Calculated properties

Task: estimate the LDA on r2SCAN+rVV10 geometries result for Al substituting for Hf paired with an O vacancy at the 180° domain wall on (010) in polar orthorhombic (Pca2₁) HfO2 (Pbca-type DW (tetragonal-mode reversal, no polar-layer shift), charge state +1, complex at (0, 0, 0) and (0.25, -0.25, 0.25) of the nonpolar parent, 3-coordinate O site, 53 Å² of DW per complex, DW migration with O crossing the cation plane) (remark: not checked against measurements).
Answer: activation energy for motion of an equal area of pristine domain wall 0.840 eV

Task: estimate the PBEsol on r2SCAN+rVV10 geometries result for 180° domain wall on (010) in ferroelectric orthorhombic Pca2_1 ZrO2 with La substituted for Zr at the wall (tetragonal order retained and polar layers in registry across the DW, defect charge -1, site (0, 0, 0) of the nonpolar reference cell, 1 defect/54 Å² of DW, DW propagation by intra-tetrahedral O displacement) (remark: not checked against measurements).
Answer: activation energy for motion of an equal area of pristine domain wall 0.098 eV